First-principles data

TaAu4 (space group C2/m) was studied in HSE, where its near-Fermi-level density of states (DOS, window half-width ≈ 0.4 eV) equals 0.487 states/eV per atom and its maximum zone-centre vibrational frequency of the computational cell equals 153.9 cm^-1.

Al4NAs2Sb (space group I-4) was studied in GGA-PBEsol, where its heat of formation equals -0.42 eV atom⁻¹.

V5Ge (space group Cmmm) was studied in HSE, where its heat of formation equals -0.29 eV atom⁻¹.

TiSnS2Te2 (space group P3m1) was studied in LDA, where its mean atomic volume equals 23.6 Å3/atom.

Cs2SI4 (space group I4/mmm) was studied in HISS, where its elastic constant C33 equals 13.15 GPa, its elastic constant C44 equals 4.92 GPa, its ν_H equals 0.261, its speed of sound (longitudinal, polycrystalline) equals 1.821 km s⁻¹, its v_t (polycrystal) equals 1.036 km s⁻¹ and its θ_D from the mean sound velocity equals 91.91 K.

VS2 (space group R-3m) (-0.8% biaxial strain in the (0001) plane) was studied in rVV10, where its mean atomic volume equals 17.7 Å3/atom.

Within PET-MAD-S 1.6 (machine-learned potential), Sc2GeS (space group I-42d) is found to have a heat of formation of -1.03 eV atom⁻¹.

ordered Mg0.25Cd0.5Hg0.25Se (space group I-42m) (-2.4% biaxial strain in the (001) plane) was studied in r²SCAN, where its lowest zone-centre optic mode frequency (negative when imaginary) equals 31.14 cm^-1.

Within HISS, Li2ZnGeTe4 (space group I-4) is found to have a calculated band gap E_g of 2.06 eV.

SbSO (space group I4/mmm) (+1% uniaxial strain along [110]) was studied in GGA-PBEsol (remark: without LO-TO splitting), where its highest optical phonon frequency at Γ equals 509 cm^-1.

ordered Cs0.5Rb2.5AuBr2 (space group C2/m) (-1.5% biaxial strain in the (001) plane, other dimensions held) was studied in evGW@r2SCAN, where its calculated band gap E_g equals 5.97 eV.

ordered Rb0.8K0.2H (space group R-3m) was studied in r²SCAN (remark: without LO-TO splitting), where its highest optical phonon frequency at Γ equals 756 cm^-1.